Crystal & Case & Theory & Remark & Overall energy barrier including desorption (largest rise from any state to a subsequent one) [eV] \\
\hline
(101) face of α-cristobalite (SiO$_{2}$) bearing 4.9 single silanols (≡Si–OH) per square nanometre & reaction O-Sc(C5H5)2* + H2O → O-Sc(C5H5)(OH)* + CpH (co-reactant's ligand exchange; following O-H* + ScCp3 → O-Sc(C5H5)2* + CpH; the grafted Sc is bonded to one O and one OH of the surface), slab area 1.63 nm² per cell & rev-vdW-DF2//r2SCAN+rVV10 & r2SCAN+rVV10 missed its lab check on barriers; the path ends above the lowest product, and the step's own rise may be far lower & 1.28 \\